Computed values

reduced-density amorphous InGaZnO4 (ρ = 5.24 g cm⁻³), O atom (of a hydroxyl; neighbours Zn at 1.95 Å (which has 4 O), Zn at 2.07 Å (4 O), In at 2.35 Å (6 O); H at 0.969 Å; 0.97 Å from the defect) at interstitial H (charge +1; as a hydroxyl; nearest metals Zn at 2.4 Å, Zn at 2.5 Å, In at 2.7 Å, Ga at 3.5 Å and In at 3.6 Å) by DFT (r2SCAN) (remark: not checked against measurements; a learned potential made the glass; without the cell's charged background, about 0.2 eV higher per unit of positive charge; with the core hole its sign may differ) -> initial-state O 1s binding-energy shift (relative to its element's mean in the defect-free film) 1.33 eV, initial-state O 1s binding-energy shift (relative to the same atom without the defect) 1.92 eV
dehydrated amorphous SiO2 with strained, exposed Si sites and 1.4 free OH/nm², C atom (in C5HF6O2; bonded to H and 2 C) of reacted hexafluoroacetylacetone (enol) (split into C5HF6O2 (on Si) and H (on O)), areal coverage of 0.69 per square nanometer by r2SCAN+rVV10 (remark: one small patch, and a learned potential made the glass; the surface is metastable, as it has a lower form; other products may be lower) -> bond length C-H 1.08 Å, shortest bond length C-C 1.35 Å, longest bond length C-C 1.46 Å, height above the adsorbate-free surface's top heavy atom 1.0 Å
interstitial Cu inside the layer in free-standing monolayer 2H-MoTe2 by r2SCAN+rVV10 -> most stable charge with Fermi level in mid gap 0.00 e
CN_ads → C_ads + N_ads on Mo(110) (O precoverage = 10.7 nm⁻²), cell cross-section 1.12 nm^2 by harmonic transition-state theory on optB88-vdW//rev-vdW-DF2 (remark: the same calculation in rev-vdW-DF2 missed its lab check on clean surfaces' barriers; the layer rearranges into a higher form than its reference, and a lower one may exist; the layer has a lower arrangement that the search missed; the barrier may be far too high, as the path may not begin at the reactant's lowest pose; the surface itself rearranges) -> log10 of the backward rate constant in s⁻¹ (300 °C, per site at unit coverages) -7.5
ferroelectric orthorhombic hafnia, Hf-site Gd by DD-RSH-CAM -> distance from the Gd atom to its nearest neighbour, O (charge +1) 2.13 Å, displacement of the Gd atom from the lattice site (charge +1) 0.25 Å, distance from the Gd atom to its nearest neighbour, O (charge -1) 2.17 Å, displacement of the Gd atom from the lattice site (charge -1) 0.07 Å
amorphous GaZnO_x (Ga/Zn = 2/1), O atom (bonded to 2 Ga and 1 Zn at 1.87 to 1.91 Å), pristine, quenched model 2 by r2SCAN with semicore states (remark: such values missed their lab check; a learned potential made the glass) -> quadrupole coupling C_Q of ¹⁷O 5.22 MHz
isolated Cu⁰–Cs⁰ atom pair, lowest state found, referenced to the free atoms by scalar-relativistic LDA (remark: not checked against measurements) -> interaction energy (0.8 Å apart) 438.1 eV, interaction energy (0.9 Å apart) 262.5 eV, interaction energy (1 Å apart) 159.6 eV, interaction energy (1.1 Å apart) 99.26 eV, interaction energy (1.2 Å apart) 62.95 eV, interaction energy (1.3 Å apart) 40.30 eV
2×1-reconstructed Si0.5Ge0.5(100) surface, one F per dimer atom, etch step (*Ge)(*Si)SiF2 + F(g) → (*Ge)SiF3 + *Si• (F• breaking the Si-Si back bond; once the site has reacted with 1 F2), site with one Si initially bonded to two F (1.59, 1.59 Å), one Si (2.34 Å) and one Ge (2.38 Å), cell area 1.22 nm² by rev-vdW-DF2//r2SCAN+rVV10 (remark: not checked against measurements; one random arrangement of the alloy; the path was followed in a higher electronic state) -> reaction energy (from the separated reactants to the product) -4.09 eV